Calculated properties

According to B1WC, HfSSe in C2/m (pressure: 3 GPa) has a computed band gap of 1.1 eV. At the r2SCAN meta-GGA level, Ni$_{4}$PtFe$_{3}$ in C2/m ((010) plane strained biaxially by -4.5%) shows a density of states within about 0.2 eV of the Fermi energy of 0.557 states/eV per atom, a spin polarization P close to the Fermi level of -49.93 % and a maximum local spin moment of 3.002 Bohr magnetons. At the PET-MAD-S 1.6 (machine-learned potential) level, W$_{2}$Nb$_{3}$ in I4/mmm (remark: without LO-TO splitting) shows a top zone-centre optical mode of 207 cm-1. At the r2SCAN meta-GGA level, HgAg$_{2}$SiSSe$_{3}$ in Cm shows a computed E$_{g}$^dir of 0.631 eV. According to DFT-LDA, HfNi$_{2}$Si in Pmma has a computed band gap of 0.0 eV. According to HSE06 hybrid DFT, Bi$_{8}$NiZnRh$_{2}$ in I4/mmm has a density of states within about 0.4 eV of the Fermi energy of 0.293 states/eV per atom. According to HSE06 hybrid DFT, Re$_{2}$V$_{2}$S$_{3}$Te$_{5}$ in P3m1 (remark: doubtful: it includes the strain energy of another functional's geometry) has a formation energy of -0.3 eV/atom. According to DFT-LDA, ZrRuCoGa in F-43m has a density of states within about 0.2 eV of the Fermi energy of 0.156 states/eV per atom and a mean Fermi speed of 3.527 10⁵ m/s.